{"compound": "slab model of the antipolar orthorhombic Pbca Hf₀.₅Zr₀.₅O₂ (211) surface (free-standing, 5 cation layers)", "system": "indexed on a 10.0 × 5.2 × 5.1 Å cell, Hf and Zr in alternate planes, with 8 H2O taken up on each face per 90 Å² cell", "method": "PBEsol on r2SCAN+rVV10 geometries", "remark": "not checked against measurements", "ΔE vs. bulk m-phase (P21/c) and free H₂O at 0 K [meV per cation]": -64.0}